1. cubic indium digermanate: r2SCAN+D3(BJ) directionally averaged hole effective mass (harmonic mean) 1.869 m0
2. K4P3Cl3 [Cm]: DFT-PBE (remark: doubtful) directionally averaged hole effective mass (harmonic mean) 4.956 m0
3. InGaZnO4 (indium gallium zinc oxide) [R3m, no. 160], -4.5% uniaxial strain along [0001], other dimensions held: DFT-PBEsol (remark: doubtful) directionally averaged hole effective mass (harmonic mean) 1.108 m0, strain-induced change in total energy 21.03 meV per atom
4. WMo3O12 [Pm, no. 6], +1.5% biaxial strain in the (001) plane: DFT (LDA) directionally averaged hole effective mass (harmonic mean) 1.749 m0
5. LaLuAl2O6 [Pmma, no. 51], Pmma order with 67% unlike pairs: PBE+D3(BJ) (remark: doubtful) directionally averaged hole effective mass (harmonic mean) 1.473 m0
6. Ca2TiMnO6 [Fm-3m], on the lattice of Sr2TiMnO6: DFT-PBE (remark: doubtful) directionally averaged hole effective mass (harmonic mean) 2.928 m0
7. Ba2ZrTiO6 [Fm-3m, no. 225]: DFT (r2SCAN) (remark: doubtful) directionally averaged hole effective mass (harmonic mean) 1.242 m0
8. HfSi3O8 [C2/m, no. 12], on the lattice of GeSi3O8: DFT-PBE directionally averaged hole effective mass (harmonic mean) 1.488 m0
9. Cs2AuInCl6 [Pmn21, no. 31]: PBE+D3 directionally averaged hole effective mass (harmonic mean) 3.896 m0
10. SnSi7C8 [R3m, no. 160], +2% uniaxial strain along [11-20]: GFN1-xTB (tight binding) directionally averaged hole effective mass (harmonic mean) 1.539 m0
11. Sb4Se3Te3 [Pm, no. 6]: DFT (LDA) directionally averaged hole effective mass (harmonic mean) 0.290 m0
12. Mg2Zn3O5 [I-4m2], -1.5% uniaxial strain along [001]: DFT-PBEsol (remark: doubtful: the differences between the cells may be largely numerical noise or rounding) directionally averaged hole effective mass (harmonic mean) 0.966 m0
13. TiSiC2 [R3m, no. 160], -1% biaxial strain in the (0001) plane: DFT (r2SCAN) directionally averaged hole effective mass (harmonic mean) 1.373 m0, strain-induced change in total energy 3.107 meV per atom, avg. in-plane stress (+ = tension) -4.340 GPa
14. HfWO5 [I4mm, no. 107]: DFT-PBEsol (remark: doubtful) directionally averaged hole effective mass (harmonic mean) 1.556 m0
15. Hf2GeSiO8 [I-4m2, no. 119], on the lattice of Hf2SnSiO8: DFT (r2SCAN) directionally averaged hole effective mass (harmonic mean) 2.577 m0
16. cubic tricesium antimonide, -3% uniaxial strain along [110]: DFT-PBEsol (remark: doubtful) directionally averaged hole effective mass (harmonic mean) 0.668 m0
17. monoclinic zirconium(IV) oxide, +1.6% biaxial strain in the (010) plane: GLLB-SC (remark: doubtful) directionally averaged hole effective mass (harmonic mean) 3.732 m0
18. Sc3TaO7 [C2221, no. 20], -0.8% biaxial strain in the (010) plane: mBJ directionally averaged hole effective mass (harmonic mean) 2.422 m0
19. GaAlAs2 [P3m1, no. 156], +2.4% biaxial strain in the (0001) plane: LAK directionally averaged hole effective mass (harmonic mean) 0.192 m0, strain-induced change in total energy 14.08 meV per atom, avg. in-plane stress (+ = tension) 3.769 GPa
20. Ga6AlSb7 [Imm2], at 1.5 GPa: DFT (LDA) directionally averaged hole effective mass (harmonic mean) 0.071 m0
21. ZrPtS2Se2, 2D slab, +1.5% uniaxial strain in its plane, at right angles to a shortest lattice vector: revPBE directionally averaged hole effective mass (harmonic mean) 0.364 m0
22. Sr4Nb2O9 [P-3m1, no. 164]: DFT (r2SCAN) (remark: doubtful) directionally averaged hole effective mass (harmonic mean) 1.886 m0
23. Cs3BrI2 [P4/mmm, no. 123], +1.5% biaxial strain in the (001) plane, other dimensions held: DFT (LDA) directionally averaged hole effective mass (harmonic mean) 1.087 m0, strain-induced change in total energy 2.494 meV per atom, avg. in-plane stress (+ = tension) 0.626 GPa
24. cubic perovskite rubidium tribromoplumbate, on the lattice of CsPbBr3: GLLB-SC directionally averaged hole effective mass (harmonic mean) 0.198 m0
25. MgZnF4 [P-421m, no. 113]: DFT-PBE (remark: doubtful) directionally averaged hole effective mass (harmonic mean) 4.998 m0
26. Hf3Si3N8 [Pm, no. 6]: GLLB-SC (remark: doubtful) directionally averaged hole effective mass (harmonic mean) 1.756 m0
27. Cd3MgSe3Te [P3m1, no. 156], +1.5% uniaxial strain along [11-20], other dimensions held: GLLB-SC directionally averaged hole effective mass (harmonic mean) 0.460 m0
28. Cs2SnGeBr6 [P4/m, no. 83], +1.6% biaxial strain in the (100) plane: DFT-PBEsol (remark: doubtful: the gap is so narrow that the bands may be inverted) directionally averaged hole effective mass (harmonic mean) 0.043 m0
29. ScAlO3 (scandium orthoaluminate) [R32, no. 155], +1% uniaxial strain along [0001]: DFT-PBEsol (remark: doubtful) directionally averaged hole effective mass (harmonic mean) 1.711 m0
30. Zn2SnSiO6 [R3, no. 146]: DFT-PBE directionally averaged hole effective mass (harmonic mean) 2.151 m0
31. LaLuTaNbO8 [P2], +2% biaxial strain in the (010) plane, other dimensions held: AM05 directionally averaged hole effective mass (harmonic mean) 2.027 m0
32. 4H-carborundum: SCAN directionally averaged hole effective mass (harmonic mean) 0.585 m0 [experimental value: hole mass = 1 m_e (4H, density-of-states)]